With DFT (PBEsol), we obtain for the (110) surface of Cu3NiRu (space group #107) (thickness t = 5.3 Å) a vacuum work function of 4.92 eV.
Calculations on AuCd3 (space group Pm-3m) with WC yield an electronic DOS in a window of about ±0.4 eV centered on the Fermi energy of 0.246 states/eV per atom.
With DFT (PBEsol), we obtain for the (100) surface of LaAgOS (space group P4/nmm) (16.4 Å film) an E_vac − E_CBM of 2.74 eV.
Calculations on the (110) surface of AlSb (thickness t = 6.6 Å) with revPBE+D3 (remark: doubtful: it includes the strain energy of another functional's geometry) yield a specific surface energy of 0.77 J/m².
Calculations on the (100) surface of MnRuP2 (space group Pmn21) (8.9 Å film) with DFT (PBEsol) (remark: doubtful) yield a specific surface energy of 2.09 J/m².
With DFT (PBE), we obtain for the (100) surface of RuNiSi4 (space group C2/m) (12.5 Å film) a specific surface energy of 1.19 J/m².
With vdW-DF-cx, we obtain for the (010) surface of Al5ScN6 (space group #12) (thickness t = 8.8 Å) an ionisation energy of 4.79 eV.
With DFT (PBEsol), we obtain for the (110) surface of Zr2CN (space group P4/mmm) (9.2 Å film) an electronic DOS in a window of about ±0.2 eV centered on the Fermi energy of 0.193 states/eV per atom.